DFT results

1. ordered Cd$_{0.375}$Hg$_{0.625}$Se$_{0.5}$Te$_{0.5}$ (#160): PET-OMat-S (machine-learned potential) C$_{44}$ 11.74 GPa, ν$_{VRH}$ 0.337, isotropic aggregate V$_{P}$ 2.866 km s⁻¹, transverse sound velocity v$_{t}$ of the polycrystalline aggregate 1.423 km s⁻¹, Debye temperature (elastic) 147.4 K
2. Ti$_{3}$Co$_{5}$ (#65): BEEF-vdW DOS near E$_{F}$ (about ±0.2 eV) 0.619 states/eV per atom, degree of spin polarisation around E$_{F}$ -18.30 %, maximum local spin moment 0.548 μB
3. Pb$_{2}$OF$_{2}$ (#137): SevenNet-l3i5 (machine-learned potential) ΔE$_{f}$ -1.9 eV atom⁻¹
4. SrLa$_{2}$TiO$_{6}$ (#148), same cell size and shape as SrLa$_{2}$SnO$_{6}$: SevenNet-l3i5 (machine-learned potential) isotropic shear modulus μ (Hill approximation) 45.36 GPa, E$_{Hill}$ 112.2 GPa, C$_{11}$ 153.9 GPa, C$_{12}$ 51.30 GPa, C$_{13}$ 21.26 GPa, C$_{33}$ 147.1 GPa
5. ordered Si$_{0.2}$Ge$_{0.8}$ (#166), at a pressure of 3 GPa: GFN1-xTB (tight binding) atomic volume 23 Å³ per atom
6. AlB$_{4}$N$_{5}$ (#82): SevenNet-l3i5 (machine-learned potential) bulk modulus B$_{0}$ 294 GPa
7. FrCrF6 (R-3m), spins alternating (10-10) planes: DFT-PBEsol maximum local spin moment 0.974 μB, energy difference ΔE relative to the ferromagnetically initialised solution 9.90 meV per Cr atom
8. CrPtF6 (P-1), spins alternating (100) planes: DFT-PBEsol (remark: doubtful) magnetization M 0.1 μ_B/atom
9. Sb$_{4}$GaAs$_{5}$ (#82), same cell size and shape as In$_{4}$GaAs$_{5}$: DFT-HSE06 computed band gap E$_{g}$ 0.0 eV
10. PbZn$_{5}$Se$_{2}$Te$_{4}$ (#156): DFT-HSE06 ΔE$_{f}$ -0.6 eV atom⁻¹
11. MgPd$_{5}$Sn (#123): rVV10 bulk modulus B$_{0}$ 119 GPa
12. MnFeGe (#59), +2.4% (001) biaxial strain: DFT-HSE06 DOS near E$_{F}$ (about ±0.2 eV) 0.395 states/eV per atom, degree of spin polarisation around E$_{F}$ -5.75 %, maximum local spin moment 3.738 μB
13. Si (Ia-3), +1.2% uniaxial strain along [001]: PET-MAD-S 1.6 (machine-learned potential) total energy per atom referenced to zero strain 1.245 meV/atom, axial stress under uniaxial loading (tensile positive) 1.832 GPa
14. CS$_{14}$ (#166), at a pressure of 2 GPa: GW (G0W0@PBE) computed band gap E$_{g}$ 3.7 eV
15. In8N7Sb (P-4m2): GFN1-xTB (tight binding) (remark: without LO-TO splitting) highest optical phonon frequency at Γ 444 1/cm
16. LiNbIrAl (#111), -1.6% (100) biaxial strain: HSEsol DOS near E$_{F}$ (about ±0.4 eV) 0.103 states/eV per atom, total energy per atom referenced to zero strain 6.679 meV/atom, ⟨σ$_{∥}$⟩ (tension positive) -4.694 GPa